Computed values

crystal  symmetry  case  functional  remark  result
cubic scandium(III) oxide  Ia3̄  Ni(Sc) defect, at the 8a Wyckoff position, CN = 6 (O), d_avg = 2.12 Å, Δμ_i = 0 for all exchanged species, referenced to the pure elements  DFT-HSE06  a hybrid suits this metal reservoir poorly; not checked against measurements  formation energy at the VBM for charge state -2 14.65 eV
short-circuited RuO₂(100)/Hf₀.₅Zr₀.₅O₂(001)/RuO₂(100) capacitor with a polar Pca2_1 film and O-terminated electrodes  -  8 cation planes thick, ordered alloy, rutile RuO2 strained to fit the film, abrupt single-domain model, polarization counted from cubic fluorite, with 1/2 H added for each outermost cation at its top interface, polarized away from the top interface, at the interface that the polarization points toward  r2SCAN+rVV10  not checked against measurements; the film reconstructed here  areal number density of film O to electrode Ru contacts 7.6 per nm²; shortest contact distance between film O and electrode Ru atoms 1.86 Å; average O(film)–Ru(electrode) bond length 2.02 Å; areal number density of film Hf to electrode O contacts 5.0 per nm²; shortest contact distance between film Hf and electrode O atoms 2.03 Å; average Hf(film)–O(electrode) bond length 2.09 Å
gas-phase oxidative addition of CH₄ to MoBr₄ to form MoH(CH₃)Br₄  -  -  ωB97X-D3(BJ)  -  Mo Hirshfeld charge (product) 0.54 e
decomposition of SiHCl₃* to SiHCl₂* + Cl* over silicon-terminated tetragonal MoSi₂(112) with preadsorbed molybdenum (19.4 atoms/nm²)  -  supercell area of 1.24 nm²  rev-vdW-DF2  this method missed its lab check on clean surfaces' barriers; an adsorbed state may be short-lived; it may split as it lands; no saddle was found on the path; further bonds break past the saddle  energy barrier of the proposed pathway from the adsorbed reactant 0.27 eV
bare monoclinic ZrO2(001)  -  etch step *OH + *OH → *O + H2O(g) (H2O forming from OH and a neighbouring OH; once the site has reacted with 2 HCl), 1.07 nm² cell  transition-state theory on r2SCAN+rVV10  not checked against measurements; the initial surface may have a lower form; the products lie above the transition state; the surface is metastable, as it has a lower form  log10(k/s⁻¹) for barrier crossing at 25 °C -7.2; log10(k/s⁻¹) for barrier crossing at 250 °C 1.5; log10(k/s⁻¹) for barrier crossing at 600 °C 6.1
(101) face of alpha-cristobalite SiO₂ carrying 4.9 hydroxyls per square nanometre as single silanols  -  C atom (bonded to 3 C and Sr; one of 10 alike) of intact adsorbed Sr(C5Me5)2, adsorbed at an areal density of 0.61/nm²  r2SCAN ΔSCF on r2SCAN+rVV10 geometries  not checked against measurements; at best metastable, as a reacted form is lower  core-level C 1s binding-energy shift (relative to C bonded to 3 C and Sr in gaseous Sr(C5Me5)2) -0.68 eV; initial-state part of the C 1s shift (relative to C bonded to 3 C and Sr in gaseous Sr(C5Me5)2) -0.11 eV; final-state (screening) part of the C 1s shift (relative to C bonded to 3 C and Sr in gaseous Sr(C5Me5)2) -0.57 eV
HfO2  Pca21  Ta on Hf's site next to interstitial H, charge -1, spin 1/2, about C1 symmetry, nucleus: Hf with 7 O at 2.06 to 2.25 Å, 3.67 Å from the atom with the most spin  DD-PBE0 on HSE06 geometries  the electron may be partly the host's own  Voronoi atomic spin population ρ 0.003 electrons
amorphous oxide of Ga and Zn in the atomic ratio 1:2  -  O atom (bonded to 4 Zn; 3.35 Å from the defect) at an O vacancy holding one H (charge +1; as H on metal; the missing O was bonded to 3 Ga; nearest metals Ga at 1.8 Å, Ga at 1.9 Å, Ga at 2.5 Å, Zn at 3.4 Å and Zn at 3.6 Å)  DFT-r2SCAN  such values missed their lab check; a learned potential made the glass; includes a lasting rearrangement of the glass; the sign means little, as η is near 1  C_Q(¹⁷O) -1.90 MHz; η (EFG) 0.95
monolayer ZrSSe on monolayer ZrSe₂, Se-Zr-S from the bottom, in AbC BcA stacking  -  bottom-up stacking notation, uppercase anions, strained into a commensurate 1×1 cell  HSE06 on r2SCAN+rVV10 geometries  not checked against measurements  calculated bandgap energy 1.01 eV
Ga₂O₃ (amorphous)  -  Ga atom (neighbours O at 1.79, 1.86, 1.90 and 1.91 Å; nearest metal Ga at 3.10 Å; 6.5 Å from the defect) at an O vacancy holding one H (charge 0; as H on metal; the missing O was bonded to 3 Ga; nearest metals Ga at 1.5 Å, Ga at 2.0 Å, Ga at 3.0 Å, Ga at 3.2 Å and Ga at 3.3 Å)  LAK on r2SCAN geometries  a learned potential made the glass; this form is never the stable one in HSE06  s-projected atomic spin population (PAW sphere) 0.009 electrons; p-electron spin moment of the atom within its PAW sphere 0.009 electrons; d component of the site-projected spin magnetisation (PAW sphere) 0.001 electrons
hydroxylated MgO(111), with 13.1 bridging OH per nm²  -  band of the O-H stretch of OH bonded to three Mg (9 modes per cell) at the reacting site before the step O-H* + Hf(NMe2)4 → O-Hf(NMe2)3* + HNMe2, 0.9 nm² surface cell  r2SCAN+rVV10  such values missed their lab check in r2SCAN+rVV10  harmonic wavenumber of the lowest mode in the band 3899 cm⁻¹; ω_harm (highest mode of the band) 3904 cm⁻¹
the aqueous oxidation of the Ge-Si bond of Ge(SiH3)(OH)2-SiH3 (a cluster model of SiGe) by H2O2  -  no further explicit waters, etchant at 1 mol/L, multistep oxidation  PBE0-D3(BJ)/SMD//B3LYP-D4  this method missed its lab check  relative Gibbs energy of the pre-reactive complex (25 °C, separated reactants as zero) 18.7 kJ mol⁻¹; ΔG‡(TS1) vs. separated reactants (Ge–O formation + H transfer, 25 °C) 111.4 kJ mol⁻¹; Gibbs free energy of the first intermediate (adduct) relative to the separated reactants at 25 °C 91.5 kJ mol⁻¹; Gibbs energy of the second transition state relative to the separated reactants (Si-O forms and Ge-O breaks, 25 °C) 111.2 kJ/mol; ΔG_rel of the 2nd intermediate vs. free reactants (uncleaved bond), 25 °C 94.0 kJ mol⁻¹; TS3 free energy vs. free reactants (Ge-Si bond rupture, 25 °C) 103.8 kJ mol⁻¹
bixbyite indium sesquioxide  Ia3̄  Ni(In) defect, S₆ In site, charge state -1, 2 unpaired e⁻  r2SCAN + T-matrix  not checked against measurements; the defect's scattering is probably a little low; a charged defect's resonance can depend on the cell's size; leaves out scattering by the defect's spin or reorientation  lowest-lying phonon scattering resonance frequency, phase-shift derived, sharp or broad 4.1 THz
bare, distorted (100) surface of cubic TaN  -  surface Ta atom (bonded to 5 N, and to Cl of the adsorbate; 0.6 Å below the adsorbate-free surface's top heavy atom; one of 4 alike) beside reacted SnCl4 (split into Cl2Sn (on Ta) and 2 × Cl (on Ta)), adsorbed at an areal density of 0.65/nm²  r2SCAN on r2SCAN+rVV10 geometries  the thin slab distorts; the surface is metastable, as it has a lower form; other products may be lower  atoms-in-molecules (AIM) charge on Ta in the ground state 1.98 e; Bader charge on Ta in the core-hole state, including the charge of the hole 1.47 e; peak-to-peak variation of the initial-state tantalum 4f7/2 shift among like atoms 0.14 eV
reaction Zr(CH3O)(MeCp)(CH3)* → Zr(CH3O)(CH3)* + (MeCp)* on Al-terminated D023-ZrAl3(110)  -  -  harmonic transition-state theory on rev-vdW-DF2  this method missed its lab check on barriers; the barrier may be too low, as DFT didn't follow the whole path; a much lower path may exist  log10(k_1/s⁻¹), forward step, T = 200 °C -2.0; log10(k_1/s⁻¹), forward step, T = 300 °C 0.7; log10(k_1/s⁻¹), forward step, T = 400 °C 2.6; log10 of the site-normalized backward rate constant in s⁻¹ at unit coverages, 300 °C 5.5
Si(100)-(2×1), with one H on each dimer atom, then modified (added HCl: 5.1 per nm²)  -  recoil ejection of H from the surface, kick along the outward normal to the H atom, which has 1 H-Si bond to the surface and lies 1.55 Å below the highest atom, 1.18 nm² cell at 0 K, one trajectory after a recoil of 4.123 eV  r2SCAN molecular dynamics  -  force on H at 1.98 fs (positive back toward the surface) 2.46 eV/Å; force on H at 4.31 fs (positive back toward the surface) 2.77 eV/Å; force on H at 7.44 fs (positive back toward the surface) 1.59 eV/Å; force on H at 12.57 fs (positive back toward the surface) 0.75 eV/Å; force on H at 25.32 fs (positive back toward the surface) 0.17 eV/Å; force on H at 62.42 fs (positive back toward the surface) -0.04 eV/Å
N-vacancy–2H complex near the interface of a Si₃N₄ overlayer on the polar Al₀.₂₅Ga₀.₇₅N faces  -  1.4 Å deep in Al₀.₂₅Ga₀.₇₅N, measured from interface 1, its cation face (0001) adjoining Si₃N₄  DFT-r2SCAN  one site in one model; a metastable level in HSE06; the passivant doesn't stay bonded at the defect; its depth differs with its charge; the same calculation in HSE06 missed its lab check  trap energy E_T − E_V for the +3/+2 transition, with respect to the Al₀.₂₅Ga₀.₇₅N valence band 1.73 eV; trap energy E_T − E_V for the +2/+1 transition, with respect to the Al₀.₂₅Ga₀.₇₅N valence band 1.37 eV
SiC  F-43m  P on Si's site at the Si core of the 90° Shockley partial, Burgers vector 1/6⟨112⟩, line along ⟨110⟩, glide plane (111), core structure: glide set, with the double-period reconstruction, one defect per 12.3 Å of line  HSE06 on r2SCAN geometries  not checked against measurements  ground-state charge of the core-segregated defect with E_F at the middle of the band gap 1 e; most stable charge state in the bulk with the Fermi level at mid-gap 1 e
reaction AlCl3* → AlCl2* + Cl* on Al-terminated θ-CuAl2(001) precovered with 2.2 dmap per nm²  -  1.83 nm² cell, dmap: 1-dimethylamino-2-propoxide  r2SCAN+rVV10//rev-vdW-DF2  the same calculation in rev-vdW-DF2 missed its lab check on clean surfaces' barriers; the layer rearranges into a higher form than its reference, and a lower one may exist; the clean surface's cell may differ in width  change in apparent activation energy relative to the clean surface, both measured from the gas phase -0.16 eV
RhSi (rhodium monosilicide)  Pnma  O atoms dispersed at random in the lattice interstices, N_defects/N_sites = 12.0/100  r2SCAN on PBEsol geometries  a cell changed shape, which a film might not allow  approximate percentage of the projected density of states at E_F on Si atoms 11 %; approximate percentage of the projected density of states at E_F on Rh atoms 85 %; approximate percentage of the projected density of states at E_F on O atoms 4 %
amorphous In-Ga-Zn-O (In:Ga:Zn = 2:1:2)  -  O atom (bonded to 2 Ga and 1 Zn; 1.61 Å from the defect) at interstitial H (charge +1; as a hydroxyl; nearest metals Zn at 2.4 Å, Zn at 2.4 Å, In at 2.5 Å, In at 2.6 Å and Ga at 2.7 Å)  DFT-r2SCAN  such values missed their lab check; a learned potential made the glass  C_Q(¹⁷O) 4.96 MHz; η (EFG) 0.58
surface reaction TaF₅_ad → TaF₄_ad + F_ad on Si-terminated TaSi₂(101̄2) in the presence of 6.5 coadsorbed I per nm²  -  supercell area of 1.53 nm²  RPBE//rev-vdW-DF2  the search may have missed a lower arrangement of the layer; it binds differently on the clean surface  change in apparent activation energy relative to the clean surface, both measured from the gas phase 1.40 eV
hydroxylated (0001) surface of α-Al₂O₃ at a bridging OH coverage of 15.3 nm⁻²  -  band of the antisymmetric Si-C stretch of CH3 bonded to Si (mixed with the Al-O stretch of OH bonded to two Al; rock of CH3 bonded to Si; 2 modes per cell) at the reacting site before the step O-SiMe3* + AlMe3 → O-AlMe2* + SiMe4 (earlier: SiMe3(NMe2) binds at O-H and loses NMe2 as HNMe2), 1.4 nm² surface cell  rev-vdW-DF2  -  d_avg of the bonds involved in the stretching mode 1.893 Å
Hf-doped GaN (P63mc, 1.39% of Ga sites substituted, 6.1×10²⁰ cm⁻³)  -  neutral dopants on a regular lattice, r2SCAN cell of the dopant-free crystal, SOC off  LAK on r2SCAN geometries  not checked against measurements  zone-folding-corrected Fermi velocity ratio v_F(doped)/v_F(undoped band) 0.99; spectral weight of the unfolded band at the Fermi surface 98 %; Hf-projected weight of the band at E_F 0.7 %; percentage contribution of the replaced atom to the undoped band at the Fermi level 0.5 %